Within BLYP+D3(BJ), 15R-SiC (R3m) (+0.5% equibiaxial strain in (0001)) is found to have an effective mass of electrons of 0.37 m0. In the lab, unstrained SiC (15R, R3m) shows an electron mass of 1 m_e.
Within AM05, rorisite (CaFCl) (+1.2% equibiaxial strain in (100)) is found to have an effective mass of electrons of 0.80 m0.
ordered BiIn0.5Ga0.5O3 (P-6m2) was studied in rSCAN, where its effective mass of electrons equals 0.42 m0.
Within revPBE, ordered Ge1.5Si1.5N4 (Pm) (+0.75% equibiaxial strain in (001)) is found to have an effective mass of electrons of 0.43 m0.